Calculated properties

[GGA-PBE] Al3Ga [C2/m], +1.5% equibiaxial strain in (001): cell parameter a = 9.774 angstrom, cell parameter along the b axis = 2.980 angstrom, c-axis length = 4.851 angstrom, crystallographic density D_x = 3.615 g/cm^3, avg. NN distance r_NN = 2.842 angstrom, shortest Al–neighbor distance in the first coordination shell = 2.837 angstrom
[r²SCAN+rVV10] Ga2Pt3La [P6/mmm], (0001) biaxial strain, ε_∥ = +3%, ε_⊥ = 0: computed energy band gap = 0.00 eV
[revPBE] ZrHfO4 [P2_1] (remark: doubtful): hole eff. mass (directional harmonic avg.) = 2.381 mₑ
[MACE-MPA-0 (machine-learned potential)] NbLaPb2O6 [Pmm2]: volume = 18.2 Å³ per atom
[PBE+D3(BJ)] PtSnS4 [P3m1], (0001) biaxial strain, ε_∥ = +1.6%, ε_⊥ = 0 (remark: without LO-TO splitting): highest Γ-point phonon frequency = 340 cm^-1
[LDA] low cristobalite (SiO2), +2% equibiaxial strain in (110): electron effective mass = 0.55 mₑ [expt.: SiO2 (amorphous): electron mass 0.5 m_e (film, tunnelling effective mass, thermally grown thin oxide, Fowler-Nordheim tunnelling)]
[SevenNet-0+D3(BJ) (machine-learned potential)] ZrHf3O8 [Amm2], +0.75% equibiaxial strain in (001): volume = 11.3 Å³ per atom
[GGA-PBE] CaMnAsBr [Pmm2] (remark: not the ground state; doubtful: it includes the strain energy of another functional's geometry): formation energy = -0.68 eV atom⁻¹
[GGA-PBE] GeHfO3 [Pm-3m]: Hill-averaged Poisson ratio = 0.298, polycrystalline longitudinal elastic wave velocity v_l = 6.110 km/s, S-wave velocity of the polycrystalline material = 3.280 km/s, elastic-constant Debye temperature T_D = 457.1 K
[PET-OMat-S (machine-learned potential)] MnCuSeTe [R3m] (remark: not the ground state): lowest optical-branch frequency at the BZ center (negative for an imaginary mode) = 57.94 cm^-1
[GGA-PBEsol] AlRhNiCo [I-4m2]: volume = 11.9 Å³ per atom
[GGA-PBEsol] Pb2HfSnO6 [P4/mmm]: electron effective mass = 0.28 mₑ